DFT results

With PBE, we obtain for LaIrAl [Pnma] a magnetization M of 0.00 Bohr magnetons per atom.
With r2SCAN, we obtain for Hf2Hg2O [P-3m1] a magnetization M of 0.00 Bohr magnetons per atom.
With r2SCAN+U, we obtain for rubidium ferrite [Fd-3m] a magnetization M of 0.00 Bohr magnetons per atom.
With r2SCAN+rVV10, we obtain for ThCo [Cmcm] a magnetization M of 0.00 Bohr magnetons per atom.
Calculations on Pt3AgB [P3m1] with PBE yield a magnetization M of 0.00 Bohr magnetons per atom.
With r2SCAN+rVV10, we obtain for Hf3Te2 [I4/mmm] a magnetization M of 0.00 Bohr magnetons per atom.
With r2SCAN+rVV10, we obtain for Heusler Ru2TiSn a magnetization M of 0.00 Bohr magnetons per atom.
Calculations on BaCu [P6/mmm] with r2SCAN yield a magnetization M of 0.00 Bohr magnetons per atom.
Calculations on TlBaOBr [C2/m] with rev-vdW-DF2 yield a magnetization M of 0.00 Bohr magnetons per atom.
With rev-vdW-DF2, we obtain for K2CuCl3 [Cmcm] a magnetization M of 0.00 Bohr magnetons per atom.
With r2SCAN, we obtain for W2CS2 [P63/mmc] a magnetization M of 0.00 Bohr magnetons per atom.
With r2SCAN, we obtain for ZnPdCl4 [C2/c] a magnetization M of 0.00 Bohr magnetons per atom.
With PBE, we obtain for CsRh2Si2 [I4/mmm] a magnetization M of 0.00 Bohr magnetons per atom.
Calculations on TlCd2Cl7 [R-3m] with r2SCAN+rVV10 yield a magnetization M of 0.00 Bohr magnetons per atom.
With r2SCAN+rVV10, we obtain for Na2DyCl5 [P21/c] (remark: 4f moments left out) a magnetization M of 0.00 Bohr magnetons per atom.
With r2SCAN+rVV10, we obtain for Ba3AuN [Pm-3m] a magnetization M of 0.00 Bohr magnetons per atom.
Calculations on iron(III) oxybromide [Pmmn] with r2SCAN+rVV10 yield a magnetization M of 0.00 Bohr magnetons per atom.
With r2SCAN+rVV10, we obtain for Hg3MoO6 [R-3] a magnetization M of 0.00 Bohr magnetons per atom.
Calculations on Pd2PtZn3 [Cmmm] with r2SCAN yield a magnetization M of 0.00 Bohr magnetons per atom.
With LDA, we obtain for SrYPd2 [Pmmn] a magnetization M of 0.00 Bohr magnetons per atom.
Calculations on Nd3N2SeBr [Pnma] with r2SCAN+rVV10 (remark: 4f moments left out) yield a magnetization M of 0.00 Bohr magnetons per atom.
With r2SCAN, we obtain for Ta3Ru2CuSn3 [Cc] a magnetization M of 0.00 Bohr magnetons per atom.
Calculations on LuBiO4 [Cmmm] with r2SCAN+rVV10 yield a magnetization M of 0.00 Bohr magnetons per atom.
Calculations on Be4Al5B11O28 [P1] with r2SCAN yield a magnetization M of 0.00 Bohr magnetons per atom.
With r2SCAN+rVV10, we obtain for Cs2Zn5O6 [P-4m2] a magnetization M of 0.00 Bohr magnetons per atom.
With r2SCAN, we obtain for Ni3GaTe2 [P63/mmc] a magnetization M of 0.00 Bohr magnetons per atom.
Calculations on neodymium orthophosphate [C222] with PBEsol (remark: 4f moments left out) yield a magnetization M of 0.00 Bohr magnetons per atom.
Calculations on Cd2SbCl7 [R-3m] with r2SCAN+rVV10 yield a magnetization M of 0.00 Bohr magnetons per atom.
With r2SCAN, we obtain for strontium metatantalate [R32] a magnetization M of 0.00 Bohr magnetons per atom.
With r2SCAN+rVV10, we obtain for Sr2BeBr6 [C2] a magnetization M of 0.00 Bohr magnetons per atom.
Calculations on K2Zn2Be2Si3O11 [Imma] with r2SCAN yield a magnetization M of 0.00 Bohr magnetons per atom.
Calculations on Hg2Ta2O7 [Fd-3m] with r2SCAN yield a magnetization M of 0.00 Bohr magnetons per atom.